{"compound": "Nb2Co3Si Laves phase", "method": "G₀W₀@r2SCAN", "lifetime of electrons at 2 eV by G0W0 [fs]": 4.5, "inelastic mean free path of electrons at 2 eV by G0W0 [nm]": 1.4, "inelastic mean free path of electrons at 5 eV by G0W0 [nm]": 0.6, "lifetime of holes at 2 eV by G0W0 [fs]": 3.2, "inelastic mean free path of holes at 2 eV by G0W0 [nm]": 0.44}
{"compound": "Y4Ni3Ge", "space_group": "Pmm2, No. 25", "method": "G₀W₀@r2SCAN", "lifetime of electrons at 2 eV by G0W0 [fs]": 3.6, "inelastic mean free path of electrons at 2 eV by G0W0 [nm]": 1.2, "inelastic mean free path of electrons at 5 eV by G0W0 [nm]": 0.3, "lifetime of holes at 2 eV by G0W0 [fs]": 4.3, "inelastic mean free path of holes at 2 eV by G0W0 [nm]": 0.4}
{"compound": "LiSrAg2", "space_group": "P6_3/mmc, No. 194", "method": "G₀W₀@r2SCAN", "lifetime of electrons at 2 eV by G0W0 [fs]": 3.5, "inelastic mean free path of electrons at 2 eV by G0W0 [nm]": 1.7, "inelastic mean free path of electrons at 5 eV by G0W0 [nm]": 0.48, "lifetime of holes at 2 eV by G0W0 [fs]": 4.1, "inelastic mean free path of holes at 2 eV by G0W0 [nm]": 2.8}
{"compound": "Ti5Ge3", "space_group": "P6_3/mcm, No. 193", "method": "G₀W₀@r2SCAN", "lifetime of electrons at 2 eV by G0W0 [fs]": 3.5, "inelastic mean free path of electrons at 2 eV by G0W0 [nm]": 0.5, "inelastic mean free path of electrons at 5 eV by G0W0 [nm]": 0.3, "lifetime of holes at 2 eV by G0W0 [fs]": 5.1, "inelastic mean free path of holes at 2 eV by G0W0 [nm]": 1.0}
{"compound": "CaHf3N4", "space_group": "P6_3/mmc, No. 194", "method": "G₀W₀@r2SCAN", "lifetime of electrons at 2 eV by G0W0 [fs]": 6.6, "inelastic mean free path of electrons at 2 eV by G0W0 [nm]": 4.1, "inelastic mean free path of electrons at 5 eV by G0W0 [nm]": 0.8, "lifetime of holes at 2 eV by G0W0 [fs]": 4.9, "inelastic mean free path of holes at 2 eV by G0W0 [nm]": 2.4}
{"compound": "Ni4SnSb12", "space_group": "Im-3, No. 204", "method": "G₀W₀@r2SCAN", "lifetime of electrons at 2 eV by G0W0 [fs]": 8.2, "inelastic mean free path of electrons at 2 eV by G0W0 [nm]": 4.6, "inelastic mean free path of electrons at 5 eV by G0W0 [nm]": 1.2, "lifetime of holes at 2 eV by G0W0 [fs]": 8.7, "inelastic mean free path of holes at 2 eV by G0W0 [nm]": 1.4}
{"compound": "ScZrPt6", "space_group": "P4/mmm, No. 123", "method": "G₀W₀@r2SCAN", "lifetime of electrons at 2 eV by G0W0 [fs]": 17.1, "inelastic mean free path of electrons at 2 eV by G0W0 [nm]": 3.0, "inelastic mean free path of electrons at 5 eV by G0W0 [nm]": 1.1, "lifetime of holes at 2 eV by G0W0 [fs]": 7.7, "inelastic mean free path of holes at 2 eV by G0W0 [nm]": 2.7}
{"compound": "HfNi2", "space_group": "I4/mmm, No. 139", "method": "G₀W₀@r2SCAN", "lifetime of electrons at 2 eV by G0W0 [fs]": 7.6, "inelastic mean free path of electrons at 2 eV by G0W0 [nm]": 2.72, "inelastic mean free path of electrons at 5 eV by G0W0 [nm]": 0.8, "lifetime of holes at 2 eV by G0W0 [fs]": 1.7, "inelastic mean free path of holes at 2 eV by G0W0 [nm]": 0.3}